First-principles data

With r²SCAN+U, we obtain for Cr4O8H3 in Pm, no. 6 a density of 4.60 g/cm³ and a states at Fermi level of 0.061 per eV per atom. With r²SCAN+rVV10, we obtain for HgAu2S2 in C2/m a density of 9.16 g/cm³, an energy above competing phases of -10 meV/atom and a cohesive energy of 3.04 eV/atom.